Simulation summary

Sr4NiS6 [R-3c] | PET-OMat-S (machine-learned potential) | polycrystalline shear modulus in the Voigt-Reuss-Hill approximation 23.19 GPa | polycrystalline Young's modulus (Hill) 59.19 GPa | c11 74.40 GPa | c12 31.12 GPa | c13 24.09 GPa | c33 89.84 GPa